At the r2SCAN meta-GGA level, H interstitial at the P-core 90° Shockley partial dislocation in InP (F$\bar{4}$3m) (Burgers vector 1/6⟨112⟩, line along ⟨110⟩, glide plane (111), core structure: glide set, with the double-period reconstruction, one defect per 16.7 Å of line) shows a shortest interatomic distance from H in the bulk crystal (charge state +1) of 1.42 Å and a Löwdin atomic charge on H in the bulk (q = +1) of -0.02 e.
According to r2SCAN meta-GGA, an O atom (bonded to 3 In and 1 Ga at 1.99 to 2.24 Å) in a-InGaZnO (In:Ga:Zn = 4:1:1) (melt-quench model no. 4, without defects) (remark: such values missed their lab check; a learned potential made the glass) has a ¹⁷O C_Q of 2.96 MHz and an EFG asymmetry parameter η of 0.71.
According to scalar-relativistic ωB97M-V, the isolated neutral Na–Na diatomic system (ΔE = E$_{pair}$ − ΣE_atom, lowest electronic state identified) (remark: not checked against measurements) has an E$_{int}$ at R = 0.35 Å of 847.3 eV, an E$_{int}$ at R = 0.4 Å of 598.8 eV, an E$_{int}$ at R = 0.45 Å of 436.1 eV, an E$_{int}$ at R = 0.5 Å of 327.4 eV, an E$_{int}$ at R = 0.6 Å of 202.6 eV and an E$_{int}$ at R = 0.7 Å of 141.0 eV.
At the RPBE level, a Si dangling bond (backed by two Si and one Ge, a centre of the Pb family) near the interface of Si$_{0.75}$Ge$_{0.25}$(001)/SiO$_{2}$ interface with Si$_{0.75}$Ge$_{0.25}$ pseudomorphically strained to Si (0.9 Å into the Si0.75Ge0.25 from interface 1, total charge 0, reaction: Si• + HF → Si-F + H) (remark: one path at one site in one model; the released atom ends up bonded, not free; not checked against measurements) shows an energy of the initial state with respect to the neutral dangling bond plus free HF of 0.09 eV, a TS energy referenced to the separated reactants, neutral dangling bond and gas-phase HF of 1.46 eV and an E(separated products) − E(separated reactants) of 0.56 eV.